DFT results

Formula & Space group & System & Method & Remark & Result \\
\hline
(2×2)-O_fcc/Ir(111) at θ_O = 0.25 & - & Cl atom (in Cl4Nb; bonded to Nb) of reacted NbCl5 (split into Cl4Nb (on Ir and O) and Cl (on Ir)), coverage 0.98 per nm² & PBEsol ΔSCF on r²SCAN+rVV10 geometries & not checked against measurements; other products may be lower & core-level Cl 2p3/2 binding-energy shift (relative to Cl bonded to Nb in gaseous NbCl5, a mean over 5 such atoms, after adding the adsorbate-free surface's work function) -2.43 eV \\
rutile GeO2 & P42/mnm & F on O's site next to Si on Ge's site, charge +1, C2v symmetry, local vibrational mode: the 2nd highest of 2, in a phonon gap & r²SCAN & may lie within the host's longitudinal optical band & share of the mode's kinetic energy (on the defect's Si) 0.14; share of the mode's kinetic energy (on a nearby Ge, the higher in share of 2 such) 0.12; share of the mode's kinetic energy (on a nearby Ge, the lower in share of 2 such) 0.11; share of the mode's kinetic energy (on an O 1.70 Å from the defect's Si) 0.10; share of the mode's kinetic energy (on an O 1.77 Å from the defect's Si, the highest in share of 4 such) 0.08; share of the mode's kinetic energy (on an O 1.77 Å from the defect's Si, the 2nd highest in share of 4 such) 0.07 \\
AlSb (F-43m) with Si on 1.56% of the Al sites (2.7×10²⁰ cm⁻³) & - & periodic array of neutral dopants, at the undoped r2SCAN+rVV10 lattice, no spin-orbit coupling & LAK on r²SCAN geometries & not checked against measurements & shift of the valence band edge on doping (aligned at the host's cores) -0.013 eV; spectral weight kept by the valence band edge 99 %; share of the valence band edge on Si 0.2 % \\
hydroxylated monoclinic HfO2(-111), with 2.3 terminal OH, 2.3 bridging OH and 2.3 H2O per nm² & - & F atom (bonded to 2 Hf of the surface; accepting an H bond from O) of reacted hexafluorobutadiene (split into F (on Hf) and C4F5 (on O)), coverage 0.76 per nm² & r²SCAN+rVV10 & other products may be lower & shortest bond length F-Hf (to the surface) 2.10 Å; longest bond length F-Hf (to the surface) 2.26 Å; hydrogen-bond length from H to its acceptor (accepted from O) 1.84 Å; height above the adsorbate-free surface's top heavy atom -1.1 Å \\
ScAl & Pm-3m & free-standing 0.72 nm thick (110) film, 3 atomic layers & PBEsol on rescaled r²SCAN geometries & - & density of states at the Fermi level 1.14 states/(eV atom) \\
low-cristobalite SiO$_2$(101) (single-silanol coverage: 4.9 nm⁻²) & - & band of the O-H stretch of OH bonded to Si (one mode per cell) at the reacting site after the step Hf-O-H* + ZrCl4 → Hf-O-ZrCl3* + HCl (earlier: HfCl4 binds at O-H and loses Cl as HCl, then H2O replaces the grafted group's Cl with OH, releasing HCl (three times)), 1.6 nm² cell & PBEsol & such values missed their lab check in r2SCAN+rVV10; the product may have lower forms & harmonic wavenumber 3652 cm-1 \\
InF$_3$(01-12) slab & - & reaction In* + THF(g) → In(THF)* at a top In atom (originally bonded to 6 F), 1.17 nm² cell & r²SCAN+rVV10 & not checked against measurements & reaction energy of the ligand's uptake -1.06 eV \\
amorphous In-Zn oxide (In:Zn = 1:5) & - & O atom (bonded to 1 In and 3 Zn; 2.52 Å from the defect) at interstitial H (charge -1; as a hydroxyl; nearest metals Zn at 2.4 Å, Zn at 2.4 Å, In at 2.6 Å, Zn at 2.7 Å and In at 2.9 Å) & r²SCAN & not checked against measurements; a learned potential made the glass; it may ionize in a larger cell; metals trap two of the electrons, and in HSE06 such forms are almost never as stable as charge +1; without the cell's charged background, about 0.2 eV higher per unit of positive charge; with the core hole its sign may differ & initial-state O 1s binding-energy shift (relative to its element's mean in the defect-free film) -0.13 eV; initial-state O 1s binding-energy shift (relative to the same atom without the defect) -0.02 eV \\
hydroxylated MgO(111), with 13.1 bridging OH per nm², after replacing 13.1 OH per nm² by Cl & - & reaction OH(surface) + HCl(g) → Cl(surface) + H2O(g), 0.92 nm² cell & r²SCAN+rVV10 & not checked against measurements; a rebuilt layer, which a real surface needn't reach & mean reaction energy (from 9.8 per nm² up to this coverage) 0.38 eV \\
an extra In atom in amorphous TiB2 & - & relaxed from the largest voids, mean over sites & PBEsol on r²SCAN geometries & not checked against measurements; a learned potential made the glass; an estimate, as the glass settled further at some sites; the glass settled further at some sites & solution energy (against bulk In) 1.25 eV \\
polar orthorhombic (Pca2_1) Hf$_{0.5}$Zr$_{0.5}$O$_2$, Si on 6.25% of cation sites, uncompensated O vacancies on 1.56% of O sites & - & stress-free, one quasi-random Hf15Zr15Si2O63 cell, uniform polarization reversal with the polar and spacer layers swapping roles & PBEsol & not checked against measurements & switching barrier 27.4 meV per formula unit; energy of the reversed state relative to the start, with the dopants left in place 10.4 meV per formula unit; spontaneous polarization (half the charge switched along c) 39.8 μC/cm² \\
O$_3$ on EtCp-precovered Rh(211) (1.7 EtCp/nm²) & - & 1.78 nm² cell & optB88-vdW//rev-vdW-DF2 & the same calculation in rev-vdW-DF2 missed its lab check on clean surfaces; includes a transfer of charge that depends on the cell, and is probably overstated; an adsorbed state may be short-lived; only a state on top of the layer, and a chemisorbed one may have been missed; it may split as it lands & adsorption energy (negative if bound) -0.94 eV \\